otherwise H-passivated Si(001)-2×1 surface with rebonded SB steps, reaction SiH3Cl(g) → SiH3* + Cl* (dissociative adsorption) at two neighbouring rebonded atoms at a step's foot (bare Si and bare Si), 4.73 nm² supercell
functional: r2SCAN+rVV10
difference in zero-point energy between the transition state and the adsorbed state: -0.01 eV
zero-point energy correction to the transition-state energy relative to the separated reactants: 0.00 eV
ZPE correction to the adsorption energy of the unreacted adsorbed state: 0.01 eV
ZPE contribution to the overall reaction energy, from the separated reactants to the product: 0.02 eV

SiO$_{2}$(101) surface (α-cristobalite) bearing 4.9 OH/nm² as single silanols, reaction O-SiH(NMe2)2* + O3 → O-Si(NMe2)2(OOOH)* (oxidant's insertion; following O-H* + SiH(NMe2)3 → O-SiH(NMe2)2* + HNMe2; the grafted Si is bonded to one O of the surface), 1.63 nm² supercell
functional: r2SCAN+rVV10
difference in zero-point energy between the transition state and the adsorbed state: -0.12 eV
zero-point energy correction to the transition-state energy relative to the separated reactants: -0.07 eV
ZPE correction to the adsorption energy of the unreacted adsorbed state: 0.05 eV
ZPE contribution to the overall reaction energy, from the separated reactants to the product: 0.18 eV